DFT results

- PdNiSn2 (P4mm): r2SCAN unit cell dimension a 3.651 Å, unit cell dimension c 5.386 Å, mass per unit volume 9.310 g/cc, mean nearest-neighbor separation 2.641 Å, average bond length from Pd to its 10 closest atoms 2.886 Å
- BaCuLaO₄ (I4mm), Zn_{Cu} defect, 1 in 5: r2SCAN unit cell dimension a 3.897 Å, unit cell dimension c 13.02 Å, average bond length at the dopant site (6 nearest neighbors) 2.077 Å, per-atom volume change ΔV/V_0 0.651 %
- Ru₅V (P1): r2SCAN unit cell dimension a 2.708 Å, b lattice parameter 5.042 Å, unit cell dimension c 6.340 Å, mass per unit volume 11.40 g/cc, mean nearest-neighbor separation 2.627 Å, average bond length from V to its 12 closest atoms 2.670 Å
- Mg2La3Pt2AuIn (Amm2): r2SCAN unit cell dimension a 4.228 Å, b lattice parameter 13.32 Å, unit cell dimension c 7.709 Å, mass per unit volume 8.926 g/cc, mean nearest-neighbor separation 2.945 Å, separation of the closest pair of atoms 2.774 Å
- Li₂S₃U (C2/m): PBEsol unit cell dimension a 6.565 Å, b lattice parameter 11.35 Å, unit cell dimension c 6.423 Å
- Hg₂Te₅Zn₃ (R3m): HSE06 unit cell dimension a 4.464 Å, unit cell dimension c 54.75 Å, mass per unit volume 6.514 g/cc, mean nearest-neighbor separation 2.696 Å, separation of the closest pair of atoms 2.654 Å
- Ir₉NiTi₂ (P4/mmm): r2SCAN unit cell dimension a 3.823 Å, unit cell dimension c 11.50 Å
- CdO (Fm-3m), W substituting for Cd, 1 in 16: r2SCAN unit cell dimension a 4.755 Å, average bond length at the dopant site (6 nearest neighbors) 1.974 Å, per-atom volume change ΔV/V_0 3.187 %
- Al₂CaO₄ (P2₁/m), Br_{O} defect (site 3 of 4), 1 in 16: HSE06 unit cell dimension a 5.681 Å, b lattice parameter 3.801 Å, unit cell dimension c 7.410 Å, average bond length at the dopant site (2 nearest neighbors) 2.466 Å, per-atom volume change ΔV/V_0 8.216 %
- Cd₆MgS₈Zn (P-42m): r2SCAN unit cell dimension a 5.789 Å, unit cell dimension c 11.58 Å
- CrIrPt2 (P4/mmm), Zn substituting for Pt, 1 in 16: r2SCAN unit cell dimension a 3.847 Å, unit cell dimension c 3.886 Å, average bond length at the dopant site (12 nearest neighbors) 2.714 Å, per-atom volume change ΔV/V_0 -0.231 %
- RuCoNi (I4mm): r2SCAN unit cell dimension a 2.559 Å, unit cell dimension c 10.81 Å, mass per unit volume 10.26 g/cc, mean nearest-neighbor separation 2.505 Å, separation of the closest pair of atoms 2.477 Å
- Au₁₂Ge (Im-3), Cu_{Au} defect, 1 in 24: r2SCAN unit cell dimension a 7.719 Å, average bond length at the dopant site (11 nearest neighbors) 2.816 Å, per-atom volume change ΔV/V_0 -1.126 %
- Al₂As₂Ga₅Sb₅ (P1): r2SCAN unit cell dimension a 4.260 Å, b lattice parameter 5.989 Å, unit cell dimension c 15.37 Å
- In2F3 (C2/m): HSE06 unit cell dimension a 15.68 Å, b lattice parameter 4.312 Å, unit cell dimension c 6.000 Å, mass per unit volume 5.084 g/cc, mean nearest-neighbor separation 2.227 Å, lattice angle β of the conventional cell 112.6 deg
- Cs₃GaP₂ (P2₁/c), Cd_{Ga} defect (site 1 of 2), 1 in 8: r2SCAN unit cell dimension a 11.31 Å, b lattice parameter 8.695 Å, unit cell dimension c 19.17 Å, average bond length at the dopant site (3 nearest neighbors) 2.511 Å, per-atom volume change ΔV/V_0 0.664 %